{"compound": "LaPtAl2", "space_group": "Cmcm", "method": "SevenNet-0 (machine-learned potential)", "compression modulus [GPa]": 69}
{"compound": "ordered Ga0.5Al0.5N", "space_group": "C2/m", "method": "DFT-r2SCAN", "compression modulus [GPa]": 158}
{"compound": "HfTiAl", "space_group": "P6_3/mmc", "method": "MACE-MPA-0 (machine-learned potential)", "compression modulus [GPa]": 133}
{"compound": "Sc4SnAsTe2", "space_group": "P2/m", "method": "DFT-r2SCAN", "compression modulus [GPa]": 70}
{"compound": "GaAlPSb", "space_group": "P3m1", "method": "DFT (LDA)", "compression modulus [GPa]": 66}
{"compound": "Li7Nb12N24", "space_group": "P-1", "method": "DFT-r2SCAN", "compression modulus [GPa]": 91}
{"compound": "Li2SnS2Se", "space_group": "Cmc21", "method": "PET-OMAD-S+D3(BJ) (machine-learned potential)", "compression modulus [GPa]": 35}
{"compound": "BaPd3Ge", "space_group": "Imma", "method": "DFT-r2SCAN", "compression modulus [GPa]": 86}
{"compound": "TaSi5C6", "space_group": "P-4m2", "method": "DFT-r2SCAN", "compression modulus [GPa]": 220}
{"compound": "YAg2Al2", "space_group": "I4/mmm", "method": "PET-MAD-S 1.6 (machine-learned potential)", "compression modulus [GPa]": 89}
{"compound": "Ta6O", "space_group": "C2/m", "method": "DFT-r2SCAN", "compression modulus [GPa]": 218}
{"compound": "Bi2Se2S", "space_group": "R3m", "method": "r2SCAN+rVV10", "compression modulus [GPa]": 35}
{"compound": "NbW5Mo", "space_group": "Fmm2", "method": "PET-MAD-S 1.6 (machine-learned potential)", "compression modulus [GPa]": 208}
{"compound": "Au3VSSe3", "space_group": "R3m", "method": "HSE12s", "compression modulus [GPa]": 33}
{"compound": "ordered TiGa0.5Al1.5", "space_group": "R-3m", "method": "DFT-r2SCAN", "compression modulus [GPa]": 122}
{"compound": "Ta3Ni", "space_group": "Pm-3n", "system": "on the lattice of Ta3Pd", "method": "SevenNet-0 (machine-learned potential)", "compression modulus [GPa]": 153}